SnSb$_4$Se$_7$ (P2$_1$/m) / r²SCAN+rVV10 / electron density of states mass: 0.40 m_e / effective density of conduction states at 300 K: 6.3e+18 per cm³ / distance to the next conduction band: 0.18 eV / hole mass: 0.41 m_e / hole density of states mass: 0.41 m_e / effective density of valence states at 300 K: 6.5e+18 per cm³